## Ga5As4Sb (I-4, #82), (100)-oriented surface, film thickness 13.6 Å
r2SCAN+D3(BJ)-ATM results
calculated VBM–CBM gap: 1.2 eV

## AuZn (P213, #198), (001)-oriented surface, film thickness 5.0 Å
HISS+SOC results
calculated VBM–CBM gap: 0.0 eV
experimental value: bulk AuZn (CsCl type, Pm-3m): band gap = 0 eV (a metal, no gap)

## Mg3WN3 (Cmcm)
r²SCAN results
calculated VBM–CBM gap: 0.0 eV

## BiAs3Se6 (P21/m, #11)
HISS results
calculated VBM–CBM gap: 1.2 eV